First-principles data

compound & space group & method & remark & ΔH$_{mix}$ relative to TaS$_{2}$ (R-3m) and NbS$_{2}$ (R-3m) [meV per atom] \\
\hline
TaNbS4 & P2/m & DFT (LDA) & doubtful: it includes the strain energy of another functional's geometry & -1.883 \\